{"formula": "one Li atom on a free-standing graphene membrane from which one C atom has been removed", "case": "adsorbed state, relaxed", "xc": "r2SCAN+rVV10", "remark": "this method missed its lab check", "distance of the atom from the monolayer mid-plane [Å]": 1.74}
{"formula": "a-InGaZnO (In:Ga:Zn = 1:3:2)", "case": "Ga atom (bonded to 4 O at 1.82 to 1.86 Å) (the 2nd highest in coupling of 3 such), melt-quench model no. 7, without defects", "xc": "LAK on r2SCAN geometries", "remark": "such values missed their lab check; a learned potential made the glass", "⁷¹Ga quadrupolar coupling constant C_Q [MHz]": -12.6}
{"formula": "a Si vacancy with added 2 H near the interface of Si3N4 on Si(001)", "case": "3.8 Å into the Si from interface 1", "xc": "HISS", "remark": "one site in one model; the same calculation in HSE06 missed its lab check", "(+2/+1) charge transition level above the Si VBM [eV]": 0.13, "(+1/0) charge transition level above the Si VBM [eV]": 0.70, "(0/-1) charge transition level above the Si VBM [eV]": 1.04}
{"formula": "reaction Ni(tmeda)Cl2* + SiCl3* → Ni(tmeda)Cl* + SiCl4* on Ni-terminated δ-Ni2Si(100) (axes b < a < c)", "case": "tmeda: tetramethylethylenediamine", "xc": "r2SCAN+rVV10//rev-vdW-DF2", "remark": "this method puts whole depositions too far uphill", "reaction energy with each species adsorbed separately [eV]": -0.26}
{"formula": "clean (100) facet of the cubic polymorph of TaN (distorted structure)", "case": "surface Ta atom (bonded to H and 5 N, and to B of the adsorbate; 0.6 Å below the adsorbate-free surface's top heavy atom; one of 2 alike) beside reacted B2H6 (rearranged), θ = 0.65 nm⁻²", "xc": "RPBE ΔSCF on r2SCAN+rVV10 geometries", "remark": "its lab check passed, but had no case like this; the thin slab distorts; the surface is metastable, as it has a lower form; the slab is probably too thin, so it may be 0.4 eV off; its calibration, in a metal, may not carry over; other products may be lower", "Ta 4f7/2 BE (vs. EF, one-point calibration to experiment) [eV]": 23.64}
{"formula": "*Al(CH3)I → *Al(CH3) + *I on the Al/Sc-terminated Al3Sc(111) facet", "xc": "harmonic transition-state theory on optB88-vdW//rev-vdW-DF2", "remark": "the same calculation in rev-vdW-DF2 missed its lab check on barriers", "log10 of the forward rate constant in s⁻¹ at 200 °C": 11.9, "log10 of the forward rate constant in s⁻¹ at 300 °C": 12.0, "log10 of the forward rate constant in s⁻¹ at 400 °C": 12.1, "log10 kb (s⁻¹ per site, unit coverages) at 300 °C": 10.7}
{"formula": "CH2CH2OH adsorbed on the Ru(0001) surface at an ethylbenzene precoverage of 1.3 nm⁻²", "case": "1.59 nm² cell, PhEt: ethylbenzene", "xc": "RPBE//rev-vdW-DF2", "remark": "the same calculation in rev-vdW-DF2 missed its lab check on clean surfaces; the clean surface's cell may differ in width", "adsorption energy relative to that on the clean surface (positive = destabilized) [eV]": 0.31}
{"formula": "octafluorocyclobutane adsorbed on amorphous Si3N4 with 4.3 NH2 and 4.3 NH per nm²", "case": "non-dissociative adsorption, θ = 0.86 nm⁻²", "xc": "HSE06-D3//r2SCAN+rVV10", "remark": "not checked against measurements; one small patch, and a learned potential made the glass; the surface is metastable, as it has a lower form", "electronic adsorption energy ΔE_ads, exothermic negative [eV]": -0.37}
{"formula": "an isolated pair of neutral Te and Ir atoms", "case": "lowest electronic state found, head-on collision, by centre-of-mass energy", "xc": "scalar-relativistic LDA", "remark": "not checked against measurements; lacks spin-orbit coupling, which matters here", "turning-point distance for a collision energy of 1 eV [Å]": 1.834, "turning-point distance for a collision energy of 3 eV [Å]": 1.784, "turning-point distance for a collision energy of 10 eV [Å]": 1.668, "turning-point distance for a collision energy of 30 eV [Å]": 1.497, "turning-point distance for a collision energy of 100 eV [Å]": 1.254}
{"formula": "interstitial O in a stack of orthorhombic Hf0.5Zr0.5O2 between TiN(111) electrodes with 5.6 more O per nm²", "case": "interface 2, 1.5 Å from the electrode's surface plane, 6.3×10¹³ /cm²", "xc": "HSE", "remark": "one site in one model; the defect moves or rebonds away from this site; run without spin", "number of electrons donated to the metal gate by the defect, Bader partitioning": -0.67, "Bader partial charge of O [e]": -1.38}
{"formula": "InAs (F-43m) with Si replacing 1.56% of the As atoms (2.8×10²⁰ cm⁻³)", "case": "periodic doping, neutral charge state, lattice vectors held at pristine r2SCAN+rVV10 values, SOC off", "xc": "LAK on r2SCAN geometries", "remark": "the same calculation in HSE06 missed its lab check", "calculated ΔEg (undoped host, same hole density, jellium background) [eV]": 0.002, "optical gap widening in a charged cell of the undoped host with as many holes and a uniform negative background [eV]": 0.242, "optical effective mass for the same hole doping modelled by a uniform neutralising background instead of dopants [m0]": 0.484, "unscreened ħω_p (undoped host, same hole concentration in jellium) [eV]": 0.890}
{"formula": "Si2ON2", "sg": "Cmc21", "case": "In_Si defect", "xc": "r2SCAN with HSE06 band edges", "remark": "an unsure finite-size correction; the host's gap may be too narrow; this method missed its lab check", "transition level (3-/-) above Ev [eV]": 5.76, "transition level (3-/-) below Ec [eV]": 0.86}
{"formula": "SiF4 adsorbed on bare Si0.5Ge0.5(100), with buckled dimers (p(2×2))", "case": "coverage 0.82 per nm², intact", "xc": "ωB97M-V//r2SCAN+rVV10", "remark": "the same calculation in r2SCAN+rVV10 missed its lab check; one random arrangement of the alloy; at best metastable, as a reacted form is lower in r2SCAN+rVV10", "electronic adsorption energy ΔE_ads, exothermic negative [eV]": -0.36}
{"formula": "amorphous InGaZnO4 with 12.0 S-for-O substitutions per nm² on its originally clean surface", "case": "in-plane supercell area: 1.16 nm2", "xc": "r2SCAN+rVV10", "remark": "a rebuilt layer, which a real surface needn't reach; one patch of a glass that a learned potential made; the slab may be too thin", "Q_Bader (mean, before modification) of surface In that ends up bonded to 1 added S [e]": 1.95, "mean QTAIM (Bader) atomic charge of surface In in the modified surface, 1 added S attached [e]": 1.88, "pre-modification average In–O back-bond distance (bonds that remain unbroken) at surface In sites that bind 1 added S [Å]": 2.166, "mean In–O back-bond length after modification, intact back bonds of surface In bonded to 1 added S [Å]": 2.139}
{"formula": "amorphous ternary oxide containing indium and zinc in a mole ratio of 1 to 2", "case": "interstitial H (charge 0; as H on metal; nearest metals Zn at 1.7 Å, Zn at 1.8 Å, Zn at 2.5 Å, Zn at 3.1 Å and In at 3.3 Å)", "xc": "HSE06 on r2SCAN geometries", "remark": "not checked against measurements; a learned potential made the glass; the structure isn't a minimum in HSE06; this form is never the stable one in HSE06", "RMS field spread σB of the whole In, Ga and H EPR hyperfine pattern about its center of gravity [mT]": 13.6, "standard deviation σ of the entire In, Ga and H hyperfine pattern in ESR after removing the nucleus with the largest contribution [mT]": 10.5, "effective fraction of the ~160-atom cell over which the spin is delocalised (participation ratio)": 0.054}
{"formula": "gas-phase reaction AlH3 + H2O → AlH2(OH) + H2", "xc": "transition-state theory on ωB97M-V//PBE0-D3(BJ)", "remark": "not checked against measurements; the reactants first form a complex; the barrier from the reactants' complex may be much higher", "log10 of the reaction frequency per molecule (s⁻¹) in 100 Pa of co-reactant at 200 °C": 5.7, "log10 of the reaction frequency per molecule (s⁻¹) in 100 Pa of co-reactant at 300 °C": 5.3, "log10 of the reaction frequency per molecule (s⁻¹) in 100 Pa of co-reactant at 400 °C": 5.1}
{"formula": "cleavage of the ZrBr2–Cl bond in gas-phase ZrClBr2", "xc": "r2SCAN-D4//ωB97X-D3(BJ)", "remark": "not checked against measurements", "energy required to break the bond at T = 0 K [eV]": 5.26}
{"formula": "gaseous SO2Cl2", "case": "name: sulfuryl chloride", "xc": "B2GP-PLYP-D3(BJ)//ωB97X-D3(BJ)", "remark": "not checked against measurements", "first vertical ionization energy [eV]": 12.48, "IP_ad [eV]": 11.90, "EA_v [eV]": 0.86, "VDE (anion) [eV]": 4.31}
{"formula": "clean Cu(111) surface versus an a-Al2O3 surface with 7.2 OH groups per nm²", "case": "initial uptake of trimethylaluminium after the inhibitor acetic acid (100 Pa; a layer with a one-molecule gap in each cell wherever it stays), 10 Pa precursor partial pressure", "xc": "transition-state theory on rev-vdW-DF2//r2SCAN+rVV10 (no better than guessing on published processes)", "remark": "this method missed its lab check on sticking probabilities; first steps on ideal surfaces, not a film's selectivity; one patch of a glass that a learned potential made; the slab has a lower form; this approach missed its lab check on selectivity; uptake on Al2O3 is rough; uptake on Cu(111) is rough", "log10 of the uptake selectivity for Cu(111) over Al2O3 (ratio of rates) at 150 °C": -0.1, "log10 of the uptake selectivity for Cu(111) over Al2O3 (ratio of rates) at 250 °C": 0.3}
{"formula": "Os3MgB4", "sg": "Cmcm", "case": "structure optimized with r2SCAN, axes chosen so that b > c > a", "xc": "GGA-PBEsol", "vF (Fermi-surface average) [×10⁵ m/s]": 4.11}
{"formula": "isolated neutral V–Zr atom pair", "case": "lowest-lying state found, central collision (b = 0), energy in the centre-of-mass frame", "xc": "scalar-relativistic MP2", "remark": "not checked against measurements", "turning-point distance for a collision energy of 100 eV [Å]": 1.009, "turning-point distance for a collision energy of 1000 eV [Å]": 0.577, "turning-point distance for a collision energy of 3000 eV [Å]": 0.3976}
{"formula": "(001)Si/SiO2 structure (model no. 2)", "case": "Si atom (bonded to 1 H at 1.60 Å and 3 Si at 2.33 to 2.34 Å; bonded to the added H; 8.1 Å into the Si from the interface) at interstitial H (charge +1; 7.3 Å into the Si from the interface) in a stack", "xc": "HSE", "remark": "one small model of the interface", "ground-state intrinsic atomic orbital (IAO) charge on the silicon atom [e]": 0.22}
{"formula": "transition state in the aqueous oxidation of the Si-H bond of SiH(GeH3)2-H (a cluster model of SiGe) by peracetic acid", "case": "3 further explicit waters, etchant at 1 mol/L, one-step oxidation; at this point: Si-O forms, H-O forms, Si-H breaks, O-O breaks and 2 H transfers", "xc": "B3LYP-D4/C-PCM", "silicon–hydrogen separation along the bond to the leaving group [Å]": 1.592, "imag. freq. (abs. value) [cm^-1]": 786, "Si···O distance for the bond being formed [Å]": 2.890, "angle θ between the incipient bond and the bond to the leaving group (LG) [degrees]": 11}
{"formula": "isolated neutral Ne–Mn atom pair", "case": "lowest electronic state found, unrestricted calculation", "xc": "scalar-relativistic LDA", "remark": "unlike r2SCAN's", "excess of α over β electrons at an interatomic distance of 0.3 Å": 1, "excess of α over β electrons at an interatomic distance of 0.45 Å": 1}
{"formula": "silicon-rich hydrogenated amorphous silicon nitride (SiN:H) with 13% H (modelled as Si52N56H16)", "case": "reaction Si-Si + H2O → Si-OH + H-Si of one molecule with one Si-Si bond, at one 2.5 Å bond picked as typical, with the attacked Si bonded to 3 N and 1 Si, and the leaving Si to 3 N and 1 Si at angles of 81°, 109° and 133° to the bond", "xc": "r2SCAN+rVV10", "remark": "not checked against measurements; the glass is a bond-switching model", "relative energy ΔE of the reactant complex (free gas + empty glass = 0) [eV]": -0.73}
{"formula": "orthorhombic Pca2_1 ZrO2 doped with Si on 6.25% of the cation sites, with uncompensated vacancies on 1.56% of the O sites", "case": "unstressed, one Zr30Si2O63 SQS, uniform polarization inversion, polar → tetragonal → reversed polar", "xc": "HSE06 on r2SCAN+rVV10 geometries", "remark": "not checked against measurements; the path passes a structure below both polar states", "transition-state energy for polarization switching, relative to the initial polar state [meV per formula unit]": 20.6}
{"formula": "hexagonal La2O3(0001) hydroxylated to 10.0 OH groups/nm²", "case": "O atom (in CH3O3S; bonded to S, and to 2 La of the surface; accepting an H bond from O) of the adsorbed product of the step OH* + MeSO3H → O3SMe* + H2O, θ = 0.83 nm⁻²", "xc": "r2SCAN ΔSCF on r2SCAN+rVV10 geometries", "remark": "not checked against measurements; one of several forms of this termination; the surface is metastable, as it has a lower form; the product may have lower forms; a little less sure, as it converged slowly", "O 1s BE shift (ref. S-bonded O in MeSO3H gas) [eV]": -2.26, "final-state (screening) part of the O 1s shift (relative to O bonded to S in gaseous MeSO3H) [eV]": -1.69}
{"formula": "the aqueous equilibrium [Fe(CN)(H2O)5]⁺ + CN⁻ ⇌ [Fe(CN)2(H2O)4] + H2O", "case": "ligand, in any protonation state: cyanide", "xc": "LC-ωPBE-D3(BJ)/SMD//B3LYP-D4 with no outer waters", "remark": "the same calculation in ωB97M-V/SMD missed its lab check; the method's mean absolute error on like measurements is 8.8 log units", "binding constant expressed as log10 K at 25 °C": 8.5}
{"formula": "clean Mo(110) surface", "case": "reaction Ru(tmm)(CO)3 → Ru(tmm)(CO)2* + CO* (Ru(tmm)(CO)3 = tricarbonyl(trimethylenemethane)ruthenium) at a full inhibitor layer of butanal (bound by butanal → C4H7O* + ½ H2; 5.9 per nm²), less one molecule per cell,, at a gas pressure of 10 Pa, in a 1.54 nm² simulation cell", "xc": "transition-state theory on r2SCAN+rVV10", "remark": "not checked against measurements; a spectator ligand has slipped on or left its metal; from a constrained structure, not a true saddle; the inhibitors move aside, over an unknown barrier; the top may be a constrained point on the way into the layer; with estimated vibrations", "log10(net TOF / s⁻¹) at 150 °C, without competing reactions": -21.2, "log10(net TOF / s⁻¹) at 250 °C, without competing reactions": -17.7, "log10(net TOF / s⁻¹) at 350 °C, without competing reactions": -15.5}
{"formula": "HfO2 in the amorphous state", "case": "reaction Hf-O + H2 → Hf-H + H-O of one molecule with one Hf-O bond, one typical site: 2 Å bond, attacked Hf with 5 O neighbors, leaving O with 4 Hf neighbors, angles to the bond 102°, 108° and 123°", "xc": "r2SCAN+rVV10", "remark": "barely checked against measurements; a learned potential made the glass; other bonds change too; probably about 0.2 eV too low, to judge by coupled cluster on molecules; the search is unsure in glasses with a metal; includes the molecule's move from another atom, where it may react more easily; the attacked bond doesn't fully break; a higher saddle may lie on the way", "energy barrier relative to the most stable pre-reaction complex at the bond [eV]": 0.73}
{"formula": "gaseous Sn(NMe2)", "case": "name: (dimethylamido)tin", "xc": "ωB97X-D3(BJ)", "E_ZPE [eV]": 2.228}
{"formula": "low-cristobalite SiO2(101) (NH2 coverage: 4.9 nm⁻²)", "case": "band of the Hf-N stretch of N bonded to two C and Hf (mixed with the rock of CH3 bonded to C; rock of CH3 bonded to N; 2 modes per cell) at the reacting site after the step N-H* + Hf(NEtMe)4 → N-Hf(NEtMe)3* + HNEtMe, slab model with a cell area of 1.6 nm²", "xc": "r2SCAN+rVV10", "remark": "such values missed their lab check in r2SCAN+rVV10; one of several forms of this termination; the product may have lower forms", "minimum harmonic wavenumber among the band's modes [cm^-1]": 564, "upper end of the band's harmonic frequency range [cm^-1]": 571, "harmonic wavenumber for polarization perpendicular to the surface [cm^-1]": 571, "harmonic frequency for in-plane polarization [cm^-1]": 566}